{"compound": "H in place of one Mo atom 2.3 Å below the stepped Mo(321) surface", "system": "H sits at the side of the vacancy, whose formation is included", "method": "BEEF-vdW on rescaled rev-vdW-DF2 geometries", "remark": "the same calculation in rev-vdW-DF2 missed its lab check on pure metals; metastable, as a structure with a displaced host atom lies over 1 eV lower", "E_sub(H_Mo), references ½ H2 gas and solid Mo [eV]": 2.76, "solute segregation energy (zero at the corresponding site 4.0 Å deep, negative where this site is more stable) [eV]": 0.03}
{"compound": "Sc_Ti in TiSi2(111) (C54 phase, Si-terminated, site depth 1.0 Å)", "system": "indices refer to a cell with a < b < c", "method": "RPBE on rescaled rev-vdW-DF2 geometries", "remark": "the same calculation in rev-vdW-DF2 missed its lab check on pure metals; the clean surface is partly reconstructed", "Sc-for-Ti substitution energy vs. solid scandium and titanium [eV]": 0.14, "solute segregation energy (zero at the corresponding site 4.7 Å deep, negative where this site is more stable) [eV]": -0.59}
{"compound": "Pd in place of one Si atom 4.5 Å below the Si-terminated hexagonal MoSi2(10-11) surface", "method": "rev-vdW-DF2", "remark": "this method missed its lab check on pure metals", "Pd-for-Si substitution energy vs. solid palladium and silicon [eV]": 1.31}